Computed values

Within DFT (r2SCAN), Ti3Pt3Al2 (Cmcm) is found to have a ΔEf of -0.89 eV/atom.
cubic AlBaCsF6 (F-43m, #216) was studied in DFT (r2SCAN), where its net magnetic moment μ equals 0.00 μB/atom.
Within DFT (r2SCAN), wurtzite AlN (P63mc) is found to have a density ρ of 3.27 g cm⁻³, a decomposition energy (negative if stable) of -1623 meV atom⁻¹ and an E_coh of 5.82 eV/atom. In experiments on AlN (P63mc), the density is 3.26 g/cm³ (hexagonal, theoretical) and the cohesive energy is 5.76 eV per atom (heats of formation).
YBiTe3 (R3m) was studied in rev-vdW-DF2, where its density ρ equals 6.61 g cm⁻³ and its decomposition energy (negative if stable) equals 17 meV atom⁻¹. When YBiTe3 (Bi2Te2S type, R-3m) is measured, the density is 6.78 g/cm³ (directly measured density).
hexagonal AuBa3 (P63/mcm, #193) was studied in DFT-PBEsol, where its ΔEf equals -0.36 eV/atom.
rhombohedral BiKMg4Sb2 (R-3m, #166) was studied in r2SCAN+rVV10, where its net magnetic moment μ equals 0.00 μB/atom.
Within DFT (r2SCAN), cubic CGd3Pb (Pm-3m, #221) is found to have a ΔEf of -0.63 eV/atom.
Within DFT (r2SCAN), ThCr2Si2-type BaPd2As2 (I4/mmm) is found to have a density ρ of 7.80 g cm⁻³, a decomposition energy (negative if stable) of 25 meV atom⁻¹, an E_coh of 4.02 eV/atom and a D(EF) of 0.42 per eV per atom.
Within DFT (r2SCAN), tetragonal GeO8Th2Ti (I-4m2, #119) is found to have a net magnetic moment μ of 0.00 μB/atom.
Within DFT (r2SCAN), orthorhombic CsMg2P3Zn2 (Pmmm, #47) is found to have a net magnetic moment μ of 0.00 μB/atom.
Within DFT (r2SCAN), orthorhombic CuFeS3Sr (Cmcm, #63) is found to have a maximum local magnetic moment of 3.76 μB, a μ_0M_s of 0.00 T, an absolute DOS spin polarization at EF of 0.0 % and a lowest energy among non-FM spin configurations, referenced to FM of -53 meV per magnetic atom.
Within r2SCAN+rVV10, hexagonal GaNi6Sn (P-6m2, #187) (remark: the magnetic order is undecided) is found to have a maximum local magnetic moment of 0.09 μB, a μ_0M_s of 0.05 T, an absolute DOS spin polarization at EF of 54 % and a lowest energy among non-FM spin configurations, referenced to FM of 0.4 meV per magnetic atom.
Within DFT (r2SCAN), orthorhombic AgGeSr (Imm2, #44) is found to have a ΔEf of -0.50 eV/atom.
Within DFT (r2SCAN), tetragonal Cu3La2O10Sr2 (I4/mmm, #139) is found to have a net magnetic moment μ of 0.00 μB/atom.
BaPO3 (P21/c) was studied in DFT-PBE, where its calculated bandgap energy equals 5.12 eV.
Within DFT-PBE, tetragonal B2MnW2 (P4/mbm, #127) is found to have a maximum local magnetic moment of 1.87 μB, a μ_0M_s of 0.00 T, an absolute DOS spin polarization at EF of 0.0 % and a lowest energy among non-FM spin configurations, referenced to FM of -32 meV per magnetic atom.
Within DFT (r2SCAN), trigonal As2Ca2Y (P-3m1, #164) is found to have a density ρ of 3.34 g cm⁻³, a decomposition energy (negative if stable) of 102 meV atom⁻¹, an E_coh of 4.13 eV/atom and a D(EF) of 0.29 per eV per atom.
Within r2SCAN+rVV10, monoclinic F3KLi2O3W (P21/m, #11) is found to have a V/N of 13.1 Å3/atom.
Within DFT (r2SCAN), cubic F6HgPdRb2 (Fm-3m, #225) is found to have a net magnetic moment μ of 0.00 μB/atom.
monoclinic AuLi2P (C2/c, #15) was studied in HSEsol, where its V/N equals 17.6 Å3/atom.
Within DFT (r2SCAN), tetragonal AgCdPS4 (I-4, #82) is found to have a ΔEf of -0.43 eV/atom.
MnPt6Cu (Fm-3m) was studied in DFT (r2SCAN), where its ΔEf equals -0.31 eV/atom.
Within DFT (r2SCAN), CrTaN2 (P63/mmc) is found to have a V/N of 9.9 Å3/atom.
cubic BeCoOsTa (F-43m, #216) was studied in DFT (r2SCAN), where its net magnetic moment μ equals 0.00 μB/atom.